DFT results

Calculations on orthorhombic VMo2NbO8 in Cmm2 with CHGNet 0.3.0 (machine-learned potential) (remark: doubtful: it relaxed to a cell whose proportions differ from the given one's by over 8%) yield a highest zone-centre vibration of the computed cell of 620.9 cm⁻¹.